Simulation summary

| formula | space group | system | functional | remark | result |
|---|---|---|---|---|---|
| RbSc5Te2Se6 | Cm | - | SOGGA | - | electron band mass 0.80 m_0 |
| triclinic ordered Cs2AuCuTe0.5SeS0.5 | P1 | - | GGA-PBEsol | doubtful: it relaxed to a cell whose proportions differ from the given one's by over 8% | calculated electronic band gap 1.3 eV |
| CdAt2 | P-3m1 | sheet, 2 layers | HSE06+D3 | - | ⟨dNN⟩ 3.087 Å; thickness excluding van der Waals radii 10.81 Å; mean interlayer spacing ⟨d⟩ 7.248 Å |
| monoclinic cuprous chromite | C2/m | neutral H in an interstitial position (H_{i}), 32-atom cell | HSE | - | calculated highest occupied to lowest unoccupied eigenvalue gap 1.409 eV; net spin magnetic moment per cell 1 Bohr magnetons; max. atomic spin moment ms 2.853 Bohr magnetons |